| compound | space group | functional | result |
|---|---|---|---|
| ThCuNO | P4/nmm | r2SCAN | density 10.45 g/cm³; mean distance to the nearest neighbour 2.301 Å; lattice constant a 3.626 Å; lattice constant c 7.868 Å; mean distance from the N site to its 4 nearest neighbours 2.266 Å |
| aluminum oxide bromide (AlOBr) | Pmmn, orthorhombic | r²SCAN+D3(BJ) | density 4.165 g/cm³; mean distance to the nearest neighbour 2.058 Å; lattice constant a 3.273 Å; lattice constant b 3.605 Å; lattice constant c 8.306 Å; mean distance from the Al site to its 4 nearest neighbours 1.934 Å |